Compound	Symmetry	Functional	Result
K2Fe7O10	P1, #1	r2SCAN+U	ρ 3.94 g/cm^3; energy relative to competing phases 116 meV atom⁻¹
NaCuV2O6	C2/c, #15	r2SCAN	ρ 3.80 g/cm^3; energy relative to competing phases 5 meV atom⁻¹; atomisation energy per atom 5.34 eV/atom
CrSO4	C2/c, #15	PBE	ρ 3.06 g/cm^3; energy relative to competing phases 178 meV atom⁻¹; atomisation energy per atom 4.63 eV/atom
Cs2PtAs2	Cmcm, #63	r2SCAN	ρ 6.15 g/cm^3; energy relative to competing phases 223 meV atom⁻¹; atomisation energy per atom 2.99 eV/atom; total density of states (TDOS) at E_F 0.66 per eV per atom
brownmillerite Sr2CoGaO5	Ima2, #46	r2SCAN	ρ 5.39 g/cm^3; energy relative to competing phases 30 meV atom⁻¹; atomisation energy per atom 5.15 eV/atom; total density of states (TDOS) at E_F 0.18 per eV per atom
EuCu2	Imma, #74	r2SCAN	ρ 8.10 g/cm^3; energy relative to competing phases 2 meV atom⁻¹; atomisation energy per atom 3.43 eV/atom; total density of states (TDOS) at E_F 0.52 per eV per atom
Tl2PbTe2	R3m	r2SCAN+rVV10	ρ 8.25 g/cm^3; energy relative to competing phases 78 meV atom⁻¹; atomisation energy per atom 2.90 eV/atom
ScTiGe	I4/mmm	PBE	ρ 4.92 g/cm^3; energy relative to competing phases 35 meV atom⁻¹; atomisation energy per atom 5.06 eV/atom; total density of states (TDOS) at E_F 1.34 per eV per atom